Computed values

Within r2SCAN+U, RbFeTe$_2$O$_8$ (C2/m, monoclinic) is found to have a theoretical direct band gap of 1.77 eV.
Within HSE, PaScBa2O6 (Fm-3m) is found to have a theoretical direct band gap of 5.45 eV.